DFT results

Calculations on bis(ethylcyclopentadienyl)ruthenium adsorbed on a full inhibitor layer of benzotriazole (bound by benzotriazole + NH2* → C6H4N3* + NH3; 3.4 per nm²) on a-Si₃N₄ surface bearing 4.3 NH₂ groups and 4.3 NH groups per nm² (1.16 nm² cell, gas at 10 Pa) with transition-state theory on optB88-vdW//r²SCAN+rVV10 (remark: not checked against measurements; one patch of a glass that a learned potential made; the slab has a lower form; with estimated vibrations) yield a log10 of the equilibrium fractional coverage by the intact molecule, ignoring reactions (250 °C) of -6.2. Calculations on (1-ethyl-1,4-cyclohexadiene)(ethylbenzene)ruthenium adsorbed on a full inhibitor layer of (dimethylamino)trimethylsilane (bound by SiMe3(NMe2) + H* → SiC3H9* + C2H7N; 0.7 per nm²) on methylated a-SiO₂ (SiOCH model) with 2.8 Si-CH₃ and 1.4 OH per nm² (1.45 nm² cell, gas at 10 Pa) with transition-state theory on HSE06-D3(BJ)//r²SCAN+rVV10 (remark: not checked against measurements; crowded by its periodic images; one patch of a glass that a learned potential made; the slab may have a lower form; with estimated vibrations) yield a log10 of the equilibrium fractional coverage by the intact molecule, ignoring reactions (250 °C) of -7.2. Calculations on pentakis(dimethylamido)tantalum adsorbed on a full inhibitor layer of acetylacetone (enol) (bound by Hacac → C5H7O2* + ½ H2; 2.7 per nm²), less one molecule per cell, on W(110) (clean surface) (1.48 nm² cell, gas at 10 Pa) with transition-state theory on rev-vdW-DF2//r²SCAN+rVV10 (remark: not checked against measurements; with estimated vibrations) yield a log10 of the equilibrium fractional coverage by the intact molecule, ignoring reactions (250 °C) of -8.0. With transition-state theory on optB88-vdW//r²SCAN+rVV10, we obtain for RuO4 adsorbed on a full inhibitor layer of trimethylamine (bound by NMe3 → C3H8N* + ½ H2; 3.2 per nm²) on Ru(0001) (clean surface) (1.57 nm² cell, gas at 10 Pa) (remark: not checked against measurements; with estimated vibrations) a log10 of the equilibrium fractional coverage by the intact molecule, ignoring reactions (250 °C) of 0.0.